First-principles data

r²SCAN+rVV10 gives a free-standing (001) film of 5 cation layers cut from θ (C2/m) Al2O3 (indexed on a 11.8 × 2.9 × 5.6 Å cell, bare) (remark: not checked against measurements) an average metal–oxygen bond distance for O bonded to 4 cations on the side with the higher vacuum level of 1.98 angstrom and a Bader charge averaged over O atoms bound to 4 cations on the face of higher vacuum level of -1.68 e.